First-principles data

PET-MAD-S 1.6 (machine-learned potential) predicts that HfZrCN (space group I41md) has a volume per atom of 12 Å^3/atom. DFT-PBEsol predicts that HgBaRbSb (space group #216) has an electron band mass of 0.18 m₀. evGW0@r2SCAN gives In2Al2AsSb3 (space group Pmm2) a calculated minimum direct band gap of 1.124 eV. DFT-PBEsol gives CsAu2RhCl6 (space group R-3) (remark: doubtful) an average electronic part of the relative permittivity of 4.716 and a long-wavelength refractive index n∞ averaged over polarisation directions of 2.172. DFT-PBEsol predicts that AuCu2Zn (space group I-4m2) (remark: without LO-TO splitting) has a highest phonon wavenumber at q = 0 (without LO–TO splitting) of 206 cm^-1. SevenNet-0 (machine-learned potential) gives SnAu₄Mg (space group #216) a volume per atom of 21 Å^3/atom. TASK predicts that SrPbO3 (space group I4/mcm) has a harmonic average of the effective mass of holes over crystal directions of 0.578 m₀. DD-RSH-CAM gives cesium lead bromide (space group #167) a calculated minimum direct band gap of 3.258 eV. DFT-HSE06 predicts that W₃NbCN₃ (space group #38) has an average DOS within approximately ±0.2 eV of the Fermi level of 0.288 states/eV per atom. DFT-PBEsol gives ordered Zn₀.₂₅Cd₀.₅Hg₀.₂₅S (space group #111) (remark: doubtful) an average electronic part of the relative permittivity of 7.388 and a long-wavelength refractive index n∞ averaged over polarisation directions of 2.718. DFT-PBEsol predicts that K2TlGaSe6 (space group Cm) has an enthalpy of formation of -0.5 eV atom⁻¹. WC gives Ca₄PBiCl₂ (space group #10) a harmonic average of the effective mass of holes over crystal directions of 0.375 m₀. DFT-r2SCAN gives NbPtZn (space group P-6m2) an enthalpy of formation of -0.6 eV atom⁻¹. r2SCAN+rVV10 gives Li2MgSnSe2Te2 (space group C2) a volume per atom of 28 Å^3/atom. DFT-HSE06 predicts that niobium indium carbide (space group #160) has a volume per atom of 16 Å^3/atom. PET-MAD-S 1.6 (machine-learned potential) gives BaAu2GeTe4 (space group I222) (remark: doubtful: it relaxed to a cell whose proportions differ from the given one's by over 8%) a volume per atom of 33 Å^3/atom. DFT-PBEsol predicts that Zn₂Pb₃SeTe₄ (space group #160) has an electron band mass of 0.47 m₀. DFT (LDA) gives Ni₂YGeSb (space group #42) a volume per atom of 17 Å^3/atom. DFT-r2SCAN predicts that Al₄AuRhY₂ (space group #38) has a volume per atom of 19 Å^3/atom. DFT-r2SCAN gives ordered KCuSe₀.₂₅S₀.₇₅ (space group #44) (-2.4% biaxial strain in the (010) plane) a volume per atom of 21 Å^3/atom. r2SCAN+D3(BJ) gives Sb₃GaSe₄Te₂ (space group #8) a harmonic average of the effective mass of holes over crystal directions of 0.387 m₀, a polycrystalline shear modulus in the Voigt-Reuss-Hill approximation of 14.29 GPa, a Young's modulus (Voigt–Reuss–Hill average) of 36.62 GPa and a Poisson's ratio νH in the Hill approximation of 0.281. MACE-MPA-0 (machine-learned potential) gives AlIn₃NAs₃ (space group #8) an enthalpy of formation of -0.2 eV atom⁻¹. DFT-r2SCAN gives BaLa3Pd (space group Pm-3m) a volume per atom of 41 Å^3/atom. DFT-PBEsol gives Sc2SnP (space group Cmcm) a Debye temperature from elastic wave velocities of 383.9 K. DFT-PBEsol predicts that SnRh₂Cr (space group #139) (-1% uniaxial strain along [110]) has an average DOS within approximately ±0.4 eV of the Fermi level of 0.551 states/eV per atom, a frequency of the highest optical mode at Γ in the computed cell of 257.6 cm^-1, a maximum local spin moment of 2.670 μB, a strain energy Es of 1.112 meV/atom and a uniaxial tensile stress (negative in compression) of -2.668 GPa. DFT-PBEsol predicts that Al₂B₂As₃P (space group #6) has a polycrystalline shear modulus in the Voigt-Reuss-Hill approximation of 58.72 GPa, a Young's modulus (Voigt–Reuss–Hill average) of 146.2 GPa, a frequency of the highest optical mode at Γ in the computed cell of 645.6 cm^-1, a mixing energy relative to AlBP₂ and AlBAs₂ in the Pmn21 structure of 25.61 meV/atom, a Poisson's ratio νH in the Hill approximation of 0.245 and a HV (empirical estimate) of 8.866 GPa. DFT (LDA) gives CdBi2HfO6 (space group R3) (remark: doubtful: it includes the strain energy of another functional's geometry) an enthalpy of formation of -2.2 eV atom⁻¹. PET-OMat-S (machine-learned potential) predicts that ordered Zr₀.₅Ti₀.₅NbN (space group #6) has an enthalpy of formation of -1.1 eV atom⁻¹. DSH gives AlLi₂O₂F (space group #164) a calculated band gap of 11.0 eV. optB88-vdW gives Pt₂MoS₆ (space group #12) a calculated band gap of 0.0 eV. DFT-PBEsol gives zinc-blende MgSe (space group F-43m) (+3% biaxial strain in the (001) plane, other dimensions held) a static relative permittivity of 8. DFT-PBEsol gives SnCuAg (space group #44) a mass per unit volume of 9.306 g/cm^3, an average nearest-neighbor distance of 2.733 Å, an a-axis length of 3.328 Å, a lattice parameter b of 3.739 Å, a unit-cell parameter c of 8.321 Å and an avg. NN distance at the Cu site (12 neighbors) of 2.920 Å.